{"compound": "w-BeO:Zn with Zn at 25% of cation sites", "system": "stress-free, one quasi-random Be36Zn12O48 cell", "method": "HSE06 hybrid DFT", "remark": "not checked against measurements", "v_L along c at constant D [km s⁻¹]": 9.59}